Simulation summary

| compound | case | method | remark | result |
|---|---|---|---|---|
| a-Al2O3 surface, F surface density 7.2 nm⁻² | reaction Al(OCH3)* + 2 F* → Al vacancy + AlF2(OCH3)(g) at a top Al atom (originally bonded to 2 O and 2 F), 1.11 nm² cell | ωB97M-V//r2SCAN+rVV10 | not checked against measurements; one patch of a glass that a learned potential made; the surface is metastable, as it has a lower form | energy to desorb the etch product 3.57 eV |
| crystalline InGaZnO4 (R3m) at a substitutional B doping level of 3.1×10²¹/cm³ (In-site fraction 25%) | crystal with Ga and Zn in separate layers, periodic array of neutral dopants, at the undoped r2SCAN lattice, site symmetry m, no spin-orbit coupling | r2SCAN | the same calculation in HSE06 missed its lab check; the host is distorted throughout the cell | calculated bandgap shift upon doping, measured between the host-like band edges 0.177 eV |